[PBEsol] rhombohedral KRbSn2O3 (R-3m), V_{K}^0 defect, 28-atom host supercell: theoretical maximum gap around the Fermi energy = 1.272 eV, theoretical energy separation between the highest filled and lowest empty states = 0.000 eV